Simulation summary

zircon-type hafnium(IV) silicate, Sn replacing Hf, most stable geometry for each charge state by DFT-HSE06 (remark: not checked against measurements) -> relaxation volume for q = +1, E<sub>F</sub> at the VBM -0.1 Å^3, relaxation volume (charge state +1, electron reservoir at the CBM) 3.8 Å^3